DFT results

Formula	Space group	Theory	Remark	Energy relative to the Cm order with 58% unlike pairs [meV/atom]
MgZnTe2	Cm	HSE03	doubtful: it includes the strain energy of another functional's geometry	5.950
ordered Cs$_{0.75}$Rb$_{1.25}$O	R3m	PBEsol	-	-0.257